Computed values

When monoclinic BiLaOS2 (C2/m) is calculated with r2SCAN+D4, the net magnetic moment μ is 0.00 Bohr magnetons per atom.
We ran r2SCAN meta-GGA on orthorhombic BaPd3Y (Immm) and found that its net magnetic moment μ is 0.00 Bohr magnetons per atom.
We ran r2SCAN meta-GGA on geikielite (magnesium titanate) (R-3) and found that its net magnetic moment μ is 0.00 Bohr magnetons per atom.
We ran r2SCAN+rVV10 on TlSr2Cl5 (P21/c) and found that its net magnetic moment μ is 0.00 Bohr magnetons per atom.
When hexagonal Al8SrTh3 (P6/mmm) is calculated with r2SCAN meta-GGA, the net magnetic moment μ is 0.00 Bohr magnetons per atom.
We ran r2SCAN meta-GGA on Na2LiAlH6 (P21/c) and found that its net magnetic moment μ is 0.00 Bohr magnetons per atom.
We ran r2SCAN meta-GGA on cubic AgGaScZr (F-43m) and found that its net magnetic moment μ is 0.28 Bohr magnetons per atom.
We ran HSE06 hybrid DFT on monoclinic Au2O4SrTi (C2/c) and found that its net magnetic moment μ is 0.00 Bohr magnetons per atom.
When YThO3I (P4/nmm) is calculated with r2SCAN meta-GGA, the net magnetic moment μ is 0.00 Bohr magnetons per atom.
We ran r2SCAN+rVV10 on orthorhombic Mo2S6Si (Aem2) and found that its net magnetic moment μ is 0.00 Bohr magnetons per atom.
We ran r2SCAN meta-GGA on tetragonal CoGeSc (P4/nmm) and found that its net magnetic moment μ is 0.00 Bohr magnetons per atom.
When tetragonal As2FeO4 (P4_2/mbc) is calculated with r2SCAN+U, the net magnetic moment μ is 0.00 Bohr magnetons per atom.